Simulation summary

When intact adsorbed TiCl4 on fluorinated monoclinic HfO2(001), with 7.6 bridging F per nm² (coverage 0.95 per nm²) is calculated with r2SCAN on r2SCAN+rVV10 geometries (remark: one of several forms of this termination; the surface is metastable, as it has a lower form), the vacuum level with the adsorbate relative to that of the adsorbate-free surface is 0.34 eV.
We ran r2SCAN on r2SCAN+rVV10 geometries on intact adsorbed SiHCl3 on clean m-ZrO2(-111) (coverage 0.75 per nm²) (remark: at best metastable, as a reacted form is lower) and found that its vacuum level with the adsorbate relative to that of the adsorbate-free surface is 0.55 eV.
When intact adsorbed Ta(NtBu)(NEt2)3 on bare Si(100), with buckled dimers (p(2×2)) (coverage 0.42 per nm²) is calculated with r2SCAN on r2SCAN+rVV10 geometries (remark: at best metastable, as a reacted form is lower), the vacuum level with the adsorbate relative to that of the adsorbate-free surface is -1.16 eV.
When intact adsorbed HCOOH on chlorinated rutile TiO2(110), with 2.6 terminal Cl and 2.6 bridging Cl per nm² (coverage 0.87 per nm²) is calculated with r2SCAN on r2SCAN+rVV10 geometries, the vacuum level with the adsorbate relative to that of the adsorbate-free surface is -0.45 eV.
When reacted MoO2Cl2 (split into ClHMoO3 (with OH from the slab, with no bond to the surface) and Cl (on Zn)) on wurtzite ZnO(10-10) hydroxylated to 3.0 terminal and 3.0 bridging OH plus 3.0 adsorbed H2O per nm² (coverage 0.75 per nm²) is calculated with r2SCAN on r2SCAN+rVV10 geometries (remark: other products may be lower), the vacuum level with the adsorbate relative to that of the adsorbate-free surface is 0.70 eV.
When intact adsorbed MoO2Cl2 on hexagonal La2O3 with a bare (0001) surface (coverage 0.83 per nm²) is calculated with r2SCAN on r2SCAN+rVV10 geometries, the vacuum level with the adsorbate relative to that of the adsorbate-free surface is 1.26 eV.
We ran r2SCAN on r2SCAN+rVV10 geometries on the adsorbed product of the step O-H* + O-B(OH)2* → (O)2B(OH)* + H2O (earlier: BCl3 binds at O-H and loses Cl as HCl, then H2O replaces the grafted group's Cl with OH, releasing HCl (twice)) on a-SiO2 (4.1 OH/nm²) (coverage 0.69 per nm²) (remark: one small patch, and a learned potential made the glass; the surface is metastable, as it has a lower form; the product may have lower forms) and found that its vacuum level with the adsorbate relative to that of the adsorbate-free surface is 0.22 eV.
We ran r2SCAN on r2SCAN+rVV10 geometries on intact adsorbed CH2F2 on bare α-Al2O3(0001) (coverage 0.73 per nm²) and found that its vacuum level with the adsorbate relative to that of the adsorbate-free surface is -0.09 eV.
When intact adsorbed aniline on bare (111) face of Cu2O (coverage 0.81 per nm²) is calculated with r2SCAN on r2SCAN+rVV10 geometries (remark: another termination may be more stable; the surface is metastable, as it has a lower form; includes a rearrangement of the slab), the vacuum level with the adsorbate relative to that of the adsorbate-free surface is -0.98 eV.
When reacted Si2H6 (split into ClH3Si (with Cl from the slab, with no bond to the surface) and SiH3 (on Ge)) on Si0.5Ge0.5(100)-(2×1) slab whose dimer atoms each carry one Cl (coverage 0.82 per nm²) is calculated with r2SCAN on r2SCAN+rVV10 geometries (remark: one random arrangement of the alloy; other products may be lower), the vacuum level with the adsorbate relative to that of the adsorbate-free surface is -0.08 eV.
When intact adsorbed hexafluoroacetylacetone (enol) on bare (110) face of GaAs (coverage 0.74 per nm²) is calculated with r2SCAN on r2SCAN+rVV10 geometries, the vacuum level with the adsorbate relative to that of the adsorbate-free surface is 0.54 eV.
We ran r2SCAN on r2SCAN+rVV10 geometries on intact adsorbed hexafluoroacetylacetone (enol) on amorphous Si2N2O surface bearing 1.7 NH2, 3.4 OH and 3.4 NH nm⁻² (coverage 0.85 per nm²) (remark: one small patch, and a learned potential made the glass; the surface is metastable, as it has a lower form; at best metastable, as a reacted form is lower) and found that its vacuum level with the adsorbate relative to that of the adsorbate-free surface is 0.33 eV.